(100) tetragonal La₂Sc₂Sb₂P surface [I4/mmm, tetragonal], 12.0 Å thick film | PET-OMat-S (machine-learned potential) | surface energy per unit area 0.6 J/m2
tetragonal RbAlF₂Cl₂ [P4/mmm, tetragonal] | r2SCAN | calculated electronic band gap 5.8 eV
(100) tetragonal rubidium manganese phosphide RbMnP surface [P4/nmm, tetragonal], 13.4 Å thick film | HSE12s (remark: doubtful) | vacuum work function 2.6 eV
CaIn2 [P63/mmc], (11-20) surface, 7.3 Å film | r2SCAN (remark: doubtful: the cells may differ in a second way, such as a distortion that only some of them made, so their differences needn't come from the stated change) | surface energy per unit area 0.8 J/m2
tetragonal Rh-Pd compound Rh₈Pd [I4/mmm, tetragonal], neutral vacant Rh site (next to 1 Pd and 11 Rh), 27-site supercell, μ_Rh at the Rh-rich limit | PET-MAD-S 1.6 (machine-learned potential) | defect formation energy 2.0 eV
(010) monoclinic cesium potassium osmium oxide Cs₂K₂OsO₄ surface [C2/m, monoclinic], 12.8 Å thick film | r²SCAN+D3(BJ) | total magnetic moment per atom 0.2 μ_B/atom
tetragonal Ru-Co-Cu-Al compound RuCo₃CuAl₃ [P4mm, tetragonal] | PBEsol | N(E) within ~0.4 eV of E_F 0.716 states/eV per atom | DOS spin polarization near E_F -35.74 % | max. atomic spin moment m_s 1.653 μ_B
ZrV2O7 [Pa-3], Lu substituting for Zr, 1 in 4 | r2SCAN | net spin magnetisation per cell 1 μ_B | max. atomic spin moment m_s 0.061 μ_B